First-principles data

* VTiNb₂S₂O₆ (space group Amm2): MS0 (remark: doubtful: it includes the strain energy of another functional's geometry) mixing enthalpy with respect to Cmmm Nb₂TiVO₈ and Cmmm Nb₂TiVS₈ 117.7 meV per atom